According to GGA-PBE, α-cristobalite silicon(IV) oxide has a relative energy E_rel (reference: P3221 structure) of -7.01 meV/atom.